PBEsol+DMFT gives InIrMn2 (space group F-43m) a largest paramagnetic-state d-shell local moment at long times of 3.629 μ_B and a largest instantaneous d-shell magnetic moment of 3.782 μ_B. SevenNet-l3i5 (machine-learned potential) gives Mg2HgSSe2 (space group Cmc21) a lowest ω_opt(Γ) (< 0 if imaginary) of 35.19 cm⁻¹. PBEsol predicts that Fe2Pd2Ni5 (space group C2/m) (+3% biaxial strain in the (010) plane) has a net spin moment of 1.06 μB per atom. PBEsol+U gives cubic perovskite AgNiF3 (space group Pm-3m) an electron effective mass of 0.43 m_e. PBEsol gives Fe3Pt4Ga (space group Pmmm) (remark: without LO-TO splitting) a highest-frequency Γ mode without LO–TO splitting of 244 cm⁻¹. mBEEF predicts that dimorphite (As4S3) (space group Pnma) (+1% biaxial strain in (001), no Poisson relaxation) has an electron effective mass of 1.30 m_e. HSEsol predicts that Cr5MgTe8 (space group F-43m) has a calculated band-gap energy of 0.00 eV. MACE-MPA-0 (machine-learned potential) predicts that Sn2Cd2Ag4SOTe6 (space group Cm) has a compression modulus of 36 GPa.